Within DFT-HSE06, WMoO6 [P2/c] is found to have a formation energy of -1.99 eV per atom. Within DFT-HSE06, KFe2S2 [I4/mmm, no. 139] is found to have a calculated least direct gap of 1.45 eV. strontium calcium orthosilicate [Pnma, no. 62] was studied in DFT-r2SCAN, where its density equals 3.49 g/cm³, its energy above competing phases equals 7 meV/atom and its cohesive energy equals 6.15 eV/atom. As measured, SrCaSiO4 (α'L, Pna21) has a density of 3.946 g/cm³ (X-ray density). Li2MgZrO4 [P2/c] was studied in DFT-r2SCAN, where its formation energy equals -2.96 eV per atom. Within DFT-PBE, CaCrO2 [P2/c, no. 13] is found to have a formation energy of -2.14 eV per atom. Within r2SCAN+U, A-site-ordered perovskite YMn3Al4O12 is found to have a bulk modulus of 229 GPa. Within DFT-HSE06, CdHfS3 [R-3, no. 148] is found to have a calculated least direct gap of 2.78 eV. LaHfSbO6 [P312, no. 149] was studied in DFT-r2SCAN, where its volume equals 14.4 Å³ per atom. vanadium monoboride [Pnma, no. 62] was studied in DFT-PBE, where its net magnetic moment equals 0.00 μB per atom. Ba2La2Cu2ZnSiO10 [Cc] was studied in DFT-r2SCAN, where its largest atomic moment equals 0.53 μB, its magnetisation equals 0.00 T and its lead of parallel spins over the best other order equals -103.5 meV per magnetic atom. Within DFT-r2SCAN, RbPt2HgTl [Pmmm, no. 47] is found to have a net magnetic moment of 0.00 μB per atom. La2Al3 [Cmcm, no. 63] was studied in DFT-r2SCAN, where its net magnetic moment equals 0.00 μB per atom.